Calculations on an added Cl atom at a regular Si-Si bond near the Si4O5N2/Si(001) interface (1.0 angstroms inside the silicon from interface 1) with HISS (remark: one site in one model; not checked against measurements) yield a passivation reaction energy referenced to molecular Cl2 (EF at Si mid-gap, negative = exothermic) of -0.72 eV and a HCl passivation energy E_pass with 1/2 H2 evolved (EF = Ev + Eg/2 of Si, exothermic if negative) of 0.30 eV. With HSE06, we obtain for an O vacancy with added Cl near the interface of SiO2 on Si0.75Ge0.25(001) strained to Si (0.3 Å into the Si0.75Ge0.25 from interface 1) (remark: one site in one model; not checked against measurements) a passivation energy referenced to molecular Cl2 (negative = exothermic, EF at mid-gap of Si0.75Ge0.25) of -1.29 eV and an energy of passivation by HCl with release of 1/2 H2 (exothermic if negative), Fermi level at mid-gap of Si0.75Ge0.25 of -0.31 eV. With r2SCAN, we obtain for a normal Si–Si bond carrying 2 additional Cl atoms close to the interface of Si(001) with nitrided SiO2 (1.2 angstroms inside the silicon from interface 1) (remark: one site in one model; the defect moves or rebonds away from this site; not checked against measurements) a passivation reaction energy referenced to molecular Cl2 (EF at Si mid-gap, negative = exothermic) of -1.04 eV and a passivation reaction energy (negative if exothermic) from 2 HCl, releasing H2 (Fermi level at mid-gap of Si) of 0.89 eV.